Simulation summary

Calculations on Nb at the Ga position (Nb_Ga) in wurtzite GaN (charge 0, spin 1, about C3v symmetry, nucleus: Ga with 4 N at 1.94 to 1.97 Å, 3.09 Å from the atom with the most spin, mean of 3 alike) with HSE06 hybrid DFT (remark: the isotropic part lacks core polarization) yield an A_iso(⁶⁹Ga) of 57.2 MHz and a dipolar hyperfine coupling T(⁶⁹Ga) (A∥ = A_iso + 2T) of 1.56 MHz.